Simulation summary

DFT (PBEsol) predicts that the band of the symmetric N-H stretch of NH2 bonded to Si (the lower in wavenumber of 2 such; one mode per cell) at the reacting site after the step N-H* + SiMe3(NMe2) → N-SiMe3* + HNMe2 on amorphous Si₃N₄ with 4.3 NH₂/nm² and 4.3 NH/nm² (1.2 nm² cell) (remark: not checked against measurements; one small patch, and a learned potential made the glass; the product may have lower forms) has an IR intensity per cell with the field normal to the surface of 1.4 km/mol.
r2SCAN+rVV10 gives the band of the antisymmetric W-C stretch of C bonded to O and W (one mode per cell) at the reacting site after the step W(CO)6 → W(CO)5* + CO* on bare Mo(110) (1.1 nm² cell) (remark: not checked against measurements; the product may have lower forms) an IR intensity per cell with the field normal to the surface of 0.1 km/mol.
DFT (PBEsol) gives the band of the antisymmetric Si-O stretch of O bonded to two Si (one mode per cell) at the reacting site after the step O-H* + SiMe3Cl → O-SiMe2Cl* + CH4 on α-cristobalite SiO₂(101) with a single-silanol density of 4.9 nm⁻² (1.6 nm² cell) (remark: not checked against measurements; the product may have lower forms; rough, from few k-points) an IR band intensity per simulation cell (sum over both field directions parallel to the surface) of 25 km/mol.
DFT (PBEsol) predicts that the band of the bend of OH bonded to two Ga (one mode per cell) at the reacting site after the step O-GaMe2* + H2O → O-GaMe(OH)* + CH4 (earlier: GaMe3 binds at O-H and loses Me as CH4) on amorphous InGaZnO₄ with a surface OH density of 6.9 nm⁻² (1.2 nm² cell) (remark: not checked against measurements; one small patch, and a learned potential made the glass; the product may have lower forms) has an IR intensity per cell with the field normal to the surface of 27 km/mol.